Calculated properties

With r2SCAN meta-GGA, we obtain for a Ga atom (bonded to 4 O; 3.76 Å from the defect) at an O vacancy holding one H (charge +1; as H on metal; the missing O was bonded to 2 Ga and 1 Zn; nearest metals Ga at 1.9 Å, Zn at 2.4 Å, Ga at 2.9 Å, Ga at 3.0 Å and In at 3.5 Å) in amorphous InGaZnO4 (remark: not checked against measurements; a learned potential made the glass; without the cell's charged background, about 0.2 eV higher per unit of positive charge; with the core hole its sign may differ) an initial-state contribution to the Ga 1s binding energy shift from the average over Ga atoms in the defect-free film of 0.27 eV and an initial-state ΔBE(Ga 1s) vs. the same atom without the defect of -0.07 eV. Calculations on a Ga atom (with a share of the trapped electrons; neighbours O at 1.86, 1.90, 1.91 and 1.99 Å; nearest metal In at 2.65 Å; 2.7 Å from the defect) at interstitial H (charge -1; as a hydroxyl; nearest metals Zn at 2.3 Å, In at 2.5 Å, Zn at 2.5 Å, In at 2.6 Å and Ga at 2.7 Å) in amorphous mixed oxide of indium, gallium and zinc in the atomic proportions 2:1:2 with r2SCAN meta-GGA (remark: not checked against measurements; a learned potential made the glass; it may ionize in a larger cell; metals trap two of the electrons, and in HSE06 such forms are almost never as stable as charge +1; includes a lasting rearrangement of the glass; without the cell's charged background, about 0.2 eV higher per unit of positive charge; with the core hole its sign may differ) yield an initial-state contribution to the Ga 1s binding energy shift from the average over Ga atoms in the defect-free film of -0.10 eV and an initial-state ΔBE(Ga 1s) vs. the same atom without the defect of 0.16 eV. With r2SCAN meta-GGA, we obtain for a Ga atom (bonded to 4 O; 3.79 Å from the defect) at interstitial H (charge -1; as a hydroxyl; nearest metals Ga at 2.0 Å, Ga at 2.5 Å, Ga at 2.5 Å, Ga at 3.1 Å and Ga at 3.7 Å) in amorphous Ga2O3 (remark: not checked against measurements; a learned potential made the glass; metals trap two of the electrons, and in HSE06 such forms are almost never as stable as charge +1; without the cell's charged background, about 0.2 eV higher per unit of positive charge; with the core hole its sign may differ) an initial-state contribution to the Ga 1s binding energy shift from the average over Ga atoms in the defect-free film of -0.30 eV and an initial-state ΔBE(Ga 1s) vs. the same atom without the defect of 0.06 eV. With r2SCAN meta-GGA, we obtain for a Ga atom (bonded to 4 O; 3.58 Å from the defect) at interstitial H (charge -1; as a hydroxyl; nearest metals Zn at 2.3 Å, Zn at 2.3 Å, Zn at 2.5 Å, In at 2.7 Å and In at 3.1 Å) in amorphous mixed oxide of indium, gallium and zinc in the atomic proportions 4:2:3 (remark: not checked against measurements; a learned potential made the glass; it may ionize in a larger cell; metals trap two of the electrons, and in HSE06 such forms are almost never as stable as charge +1; without the cell's charged background, about 0.2 eV higher per unit of positive charge; with the core hole its sign may differ) an initial-state contribution to the Ga 1s binding energy shift from the average over Ga atoms in the defect-free film of 0.08 eV and an initial-state ΔBE(Ga 1s) vs. the same atom without the defect of -0.18 eV. With r2SCAN meta-GGA, we obtain for a Ga atom (bonded to 4 O; 3.95 Å from the defect) at an O vacancy (charge 0; the missing O was bonded to 1 In, 1 Ga and 2 Zn; nearest metals Ga at 1.4 Å, Zn at 1.4 Å, In at 2.5 Å, Zn at 2.7 Å and Zn at 3.4 Å) in amorphous In-Ga-Zn oxide (In:Ga:Zn = 1:3:2) (remark: not checked against measurements; a learned potential made the glass; with the core hole its sign may differ) an initial-state contribution to the Ga 1s binding energy shift from the average over Ga atoms in the defect-free film of 0.17 eV and an initial-state ΔBE(Ga 1s) vs. the same atom without the defect of 0.01 eV. Calculations on a Ga atom (bonded to 4 O; to 5 O without the defect; 2.67 Å from the defect) at interstitial H (charge +1; as a hydroxyl; nearest metals Ga at 2.4 Å, Ga at 2.4 Å, Ga at 2.7 Å, Ga at 2.8 Å and Ga at 3.2 Å) in amorphous mixed oxide of indium, gallium and zinc in the atomic proportions 1:2:1 with r2SCAN meta-GGA (remark: not checked against measurements; a learned potential made the glass; includes a lasting rearrangement of the glass; without the cell's charged background, about 0.2 eV higher per unit of positive charge; with the core hole its sign may differ) yield an initial-state contribution to the Ga 1s binding energy shift from the average over Ga atoms in the defect-free film of 0.18 eV and an initial-state ΔBE(Ga 1s) vs. the same atom without the defect of 0.11 eV. Calculations on a Ga atom (bonded to 5 O; 3.75 Å from the defect) at interstitial H (charge -1; as a hydroxyl; nearest metals Zn at 2.4 Å, In at 2.6 Å, In at 2.7 Å, In at 2.7 Å and In at 2.8 Å) in amorphous mixed oxide of indium, gallium and zinc in the atomic proportions 5:1:3 with r2SCAN meta-GGA (remark: not checked against measurements; a learned potential made the glass; it may ionize in a larger cell; metals trap two of the electrons, and in HSE06 such forms are almost never as stable as charge +1; without the cell's charged background, about 0.2 eV higher per unit of positive charge; with the core hole its sign may differ) yield an initial-state contribution to the Ga 1s binding energy shift from the average over Ga atoms in the defect-free film of 0.10 eV and an initial-state ΔBE(Ga 1s) vs. the same atom without the defect of -0.11 eV. With r2SCAN meta-GGA, we obtain for a Ga atom (bonded to 4 O; 2.73 Å from the defect) at an O vacancy holding one H (charge +1; as H on metal; the missing O was bonded to 3 In and 1 Ga; nearest metals In at 1.9 Å, In at 2.2 Å, In at 2.6 Å, Ga at 2.7 Å and In at 3.8 Å) in amorphous In-Ga-Zn oxide (In:Ga:Zn = 3:2:1) (remark: not checked against measurements; a learned potential made the glass; without the cell's charged background, about 0.2 eV higher per unit of positive charge; with the core hole its sign may differ) an initial-state contribution to the Ga 1s binding energy shift from the average over Ga atoms in the defect-free film of 0.14 eV and an initial-state ΔBE(Ga 1s) vs. the same atom without the defect of 0.17 eV. With r2SCAN meta-GGA, we obtain for a Ga atom (bonded to 5 O; to 4 O without the defect; 2.49 Å from the defect) at interstitial H (charge -1; as a hydroxyl; nearest metals Ga at 2.5 Å, Ga at 2.5 Å, Ga at 2.5 Å, In at 2.5 Å and Ga at 3.1 Å) in amorphous In-Ga oxide (In:Ga = 1:1) (remark: not checked against measurements; a learned potential made the glass; metals trap two of the electrons, and in HSE06 such forms are almost never as stable as charge +1; includes a lasting rearrangement of the glass; without the cell's charged background, about 0.2 eV higher per unit of positive charge; with the core hole its sign may differ) an initial-state contribution to the Ga 1s binding energy shift from the average over Ga atoms in the defect-free film of -0.03 eV and an initial-state ΔBE(Ga 1s) vs. the same atom without the defect of -0.10 eV. Calculations on a Ga atom (bonded to 5 O; 3.67 Å from the defect) at interstitial H (charge -1; as H on metal; nearest metals Ga at 1.6 Å, In at 2.7 Å, Zn at 2.8 Å, In at 3.1 Å and Ga at 3.5 Å) in amorphous mixed oxide of indium, gallium and zinc in the atomic proportions 2:2:1 with r2SCAN meta-GGA (remark: not checked against measurements; a learned potential made the glass; usually not the lowest form at this charge; includes a lasting rearrangement of the glass; without the cell's charged background, about 0.2 eV higher per unit of positive charge; with the core hole its sign may differ) yield an initial-state contribution to the Ga 1s binding energy shift from the average over Ga atoms in the defect-free film of -0.23 eV and an initial-state ΔBE(Ga 1s) vs. the same atom without the defect of 0.01 eV. With r2SCAN meta-GGA, we obtain for a Ga atom (neighbours O at 1.80, 1.83, 1.85 and 1.86 Å; nearest metal Ga at 2.80 Å; 2.16 Å from the defect) at an O vacancy (charge +2; the missing O was bonded to 4 Ga; nearest metals Ga at 2.2 Å, Ga at 2.2 Å, Ga at 2.5 Å, Ga at 2.7 Å and Ga at 3.5 Å) in amorphous InGaO_x (In/Ga = 1/5) (remark: not checked against measurements; a learned potential made the glass; without the cell's charged background, about 0.2 eV higher per unit of positive charge; with the core hole its sign may differ) an initial-state contribution to the Ga 1s binding energy shift from the average over Ga atoms in the defect-free film of 0.04 eV and an initial-state ΔBE(Ga 1s) vs. the same atom without the defect of 0.54 eV. Calculations on a Ga atom (with a share of the trapped electrons; neighbours O at 1.86, 1.91 and 1.96 Å; nearest metal In at 3.05 Å; 1.78 Å from the defect) at an O vacancy (charge 0; the missing O was bonded to 1 In and 2 Ga; nearest metals In at 1.7 Å, Ga at 1.8 Å, Ga at 2.5 Å, Ga at 3.3 Å and In at 3.4 Å) in amorphous InGaO_x (In/Ga = 2/1) with r2SCAN meta-GGA (remark: not checked against measurements; a learned potential made the glass; includes a lasting rearrangement of the glass; with the core hole its sign may differ) yield an initial-state contribution to the Ga 1s binding energy shift from the average over Ga atoms in the defect-free film of 0.07 eV and an initial-state ΔBE(Ga 1s) vs. the same atom without the defect of 0.14 eV. Calculations on a Ga atom (neighbours O at 1.81, 1.84, 1.85 and 1.90 Å; nearest metal Zn at 2.84 Å) in amorphous In-Ga-Zn oxide (In:Ga:Zn = 1:1:2) (defect-free, quenched sample 3) with r2SCAN meta-GGA (remark: not checked against measurements; a learned potential made the glass) yield an initial-state contribution to the Ga 1s binding energy shift from the average over Ga atoms in the defect-free film of 0.31 eV. With r2SCAN meta-GGA, we obtain for a Ga atom (bonded to 4 O; 2.67 Å from the defect) at interstitial H (charge +1; as a hydroxyl; nearest metals Zn at 2.5 Å, In at 2.5 Å, In at 2.6 Å, Ga at 2.7 Å and In at 3.1 Å) in amorphous mixed oxide of indium, gallium and zinc in the atomic proportions 2:1:1 (remark: not checked against measurements; a learned potential made the glass; without the cell's charged background, about 0.2 eV higher per unit of positive charge; with the core hole its sign may differ) an initial-state contribution to the Ga 1s binding energy shift from the average over Ga atoms in the defect-free film of 0.22 eV and an initial-state ΔBE(Ga 1s) vs. the same atom without the defect of 0.05 eV. Calculations on a Ga atom (bonded to 4 O; 2.34 Å from the defect) at interstitial H (charge -1; as H on metal; nearest metals Zn at 1.8 Å, In at 1.8 Å, Ga at 2.3 Å, Zn at 2.6 Å and In at 3.5 Å) in amorphous mixed oxide of indium, gallium and zinc in the atomic proportions 3:1:2 with r2SCAN meta-GGA (remark: not checked against measurements; a learned potential made the glass; usually not the lowest form at this charge; without the cell's charged background, about 0.2 eV higher per unit of positive charge; with the core hole its sign may differ) yield an initial-state contribution to the Ga 1s binding energy shift from the average over Ga atoms in the defect-free film of 0.48 eV and an initial-state ΔBE(Ga 1s) vs. the same atom without the defect of 0.13 eV. Calculations on a Ga atom (neighbours O at 1.85, 1.85 and 1.89 Å; H at 1.65 Å; nearest metal In at 3.33 Å; 1.65 Å from the defect) at an O vacancy holding one H (charge -1; as H on metal; the missing O was bonded to 2 In and 1 Ga; nearest metals In at 2.0 Å, In at 2.0 Å, In at 3.4 Å, In at 3.4 Å and In at 3.5 Å) in amorphous InGaO_x (In/Ga = 3/1) with r2SCAN meta-GGA (remark: not checked against measurements; a learned potential made the glass; metals trap two of the electrons, and in HSE06 such forms are almost never as stable as charge +1; without the cell's charged background, about 0.2 eV higher per unit of positive charge; with the core hole its sign may differ) yield an initial-state contribution to the Ga 1s binding energy shift from the average over Ga atoms in the defect-free film of 0.18 eV and an initial-state ΔBE(Ga 1s) vs. the same atom without the defect of 0.12 eV.